First-principles data

YScPd4Sn2 (space group R-3m) by HSE06 => density of states within about 0.4 eV of the Fermi level 0.370 states/eV per atom